DFT results

Task: estimate the rev-vdW-DF2 result for adsorbed Ni(CO)4 on NiSi(111) (mixed Ni/Si termination, 5.2 Si/nm² preadsorbed) (1.16 nm² of surface per periodic cell) (remark: the surface itself rearranges; an adsorbed state may be short-lived).
Answer: longest C–O bond in the adsorbed species 1.41 angstrom

Task: estimate the rev-vdW-DF2 result for Al(acac)Cl adsorbed on Al/Ir-terminated IrAl(110) (acac: acetylacetonate).
Answer: longest C–O bond in the adsorbed species 1.46 angstrom and Al–Cl bond length in the adsorbate 2.12 angstrom

Task: estimate the rev-vdW-DF2 result for Ru(dmbd)(CO)3 adsorbed on Ru(0001) precovered with 7.5 NH per nm² (1.59 nm² cell, dmbd: 2,3-dimethylbutadiene).
Answer: longest C–O bond in the adsorbed species 1.25 angstrom

Q: What does rev-vdW-DF2 give for Mo(CH2CHCH2)Cp(CO)2 adsorbed on Mo(110) precovered with 11.4 H per nm² (1.75 nm² of surface per periodic cell) (remark: an adsorbed state may be short-lived)?
A: The longest C–O bond in the adsorbed species is 1.36 angstrom.

Task: estimate the rev-vdW-DF2 result for Al(acac)(CH3)/Rh(211) (acac: acetylacetonate).
Answer: longest C–O bond in the adsorbed species 1.36 angstrom

Task: estimate the rev-vdW-DF2 result for Ru(acac)(CO)2 adsorbed on Al-terminated RuAl(100) (acac: acetylacetonate).
Answer: longest C–O bond in the adsorbed species 1.35 angstrom